Calculated properties

crystal	symmetry	system	method	remark	result
substrate-free ZrO2 film with a thickness of 6 cation layers, cut parallel to the (100) plane of the polar Pca21 crystal	-	top and bottom surfaces each with 1 NH replacing oxygen per 26 Å² cell, polar direction c	HSE06 on r2SCAN+rVV10 geometries	this method missed its lab check; sensitive to the arrangement of H; the k-mesh can miss a band edge	ionization energy from the bulk VBM averaged over both surfaces 7.52 eV
NiAl	Pm-3m	Ti on Ni's site at the antiphase boundary on (110), with a shift of 1/2[1-11], after sliding sideways from the ideal structure	r²SCAN	-	nearest-neighbor distance of Ti on the site nearest the fault plane 2.487 angstrom; Q_Bader(Ti), far from the fault 0.83 e; shortest interatomic distance to Ti at a site far from the fault 2.592 angstrom; relaxation volume far from the fault 9.6 Å^3
Pbcn Hf0.5Zr0.5O2 with Sn on 6.25% of cation sites and uncompensated O vacancies on 1.56% of O sites	-	stress-free, Hf15Zr15Sn2O63 SQS supercell, one configuration	PBEsol	not checked against measurements	calculated energy gap (counting any defect levels) 2.92 eV
In-Ga-Zn oxide (amorphous, 2:3:1 metal atomic ratio)	-	In atom (bonded to 6 O; 2.75 Å from the defect) at interstitial H (charge +1; as a hydroxyl; nearest metals In at 2.7 Å, In at 2.8 Å, In at 2.9 Å, In at 2.9 Å and In at 3.0 Å)	HSE06 on r2SCAN geometries	such values missed their lab check, which had only other elements; a learned potential made the glass; the sign means little, as η is near 1	¹¹⁵In quadrupolar coupling constant C_Q -299 MHz
AlN(10-10), with one OH on each top Al and one H on each top N	-	band of the antisymmetric Al-N stretch of NH bonded to three Al (mixed with the skeletal bend at NH bonded to three Al; skeletal bend at Al bonded to three N and O; 9 modes per cell), 0.9 nm² cell	PBEsol	not checked against measurements	I_IR per cell (E ⊥ surface) 4.3 km/mol
the gas-phase dissociation Mo(CO)3(PH3)⁻ → Mo(CO)2(PH3)⁻ + CO	-	-	ωB97M-V//ωB97X-D3(BJ)	not checked against measurements	energy of dissociation at 0 K 2.06 eV
alpha-quartz SiO2	P3221	Mg on Si's site next to interstitial H, net spin 0 μB at charge +1 and 1 μB at charge 0, in a metastable form at charge 0	r²SCAN	it has rearranged away from the named sites; such energies were too low in their lab check	vertical transition energy for radiative electron capture, initial charge state +1 1.42 eV; optical ionization energy (vertical) for hole detrapping from charge +1 5.19 eV
CoSi2	-	(223) surface, fluorite structure, unreconstructed, terrace ending in a whole Si-Co-Si layer, vicinal to (111), lowest-energy edge termination in PBEsol at midway chemical potentials, whose least coordinated atom is Si with 5 neighbours, with 1 more Si atom per period than the crystal and its terraces would have	r2SCAN+rVV10 on rescaled PBEsol geometries	not checked against measurements	vacuum work function 5.10 eV
bcc tantalum	-	single-crystalline, specularity parameter p = 0, average over crystal orientations	r2SCAN + SOC + a Boltzmann size-effect model	not checked against measurements	resistivity of a 5 nm wide square wire at 295 K 22.8 micro-ohm cm; resistivity of a 10 nm wide square wire at 295 K 18.4 micro-ohm cm; resistivity of a 20 nm wide square wire at 295 K 16.3 micro-ohm cm; resistivity of a 50 nm wide square wire at 295 K 15.2 micro-ohm cm
PH3 on H-terminated Si(111), all top-layer Si dangling bonds capped by H	-	non-dissociative adsorption, θ = 0.87 nm⁻²	RPA@PBEsol//r2SCAN+rVV10	not checked against measurements	ΔE_ads (negative means binding) -0.10 eV
In-Ga-Zn oxide (amorphous, 4:2:3 metal atomic ratio)	-	O atom (neighbours Zn at 1.99 Å (which has 4 O), Zn at 2.00 Å (4 O), In at 2.10 Å (4 O), In at 2.21 Å (4 O); 2.78 Å from the defect) at an O vacancy (charge +1; the missing O was bonded to 2 In and 1 Zn; nearest metals In at 2.0 Å, Zn at 2.1 Å, In at 2.2 Å, Ga at 3.5 Å and In at 3.5 Å)	HSE06 on r2SCAN geometries	a learned potential made the glass; it may ionize in a larger cell; this form is never the stable one in HSE06	site-projected s spin magnetisation (PAW sphere) 0.018 electrons; l = 1 projected spin population in the atom's PAW augmentation sphere 0.086 electrons
WC-type tantalum nitride	-	substitutional Pd impurity at the Ta site	PBEsol	not checked against measurements	relaxation volume 0.9 Å^3; formation energy sensitivity to equibiaxial tensile strain in the (001) plane, ∂E_form/∂ε -112 meV/%; ∂E_form/∂ε for [100] uniaxial loading with free lateral relaxation, tensile strain positive -40 meV/%